Calculated properties

The (101) surface of ErMn2Si2 in I4/mmm (ending in Mn over Si and, on the other side, ending in Er over Mn) was studied in DFT-r2SCAN, where its mean surface energy equals 2.00 J/m² and its mean tensile surface stress averaged over directions equals -0.6 N/m. the (114) red mercury(II) iodide surface (outermost layer half a plane of I, subsurface half a plane of Hg, half a plane of I and I, from the bulk band edges) was studied in DFT-HSE06, where its ionization energy equals 6.73 eV.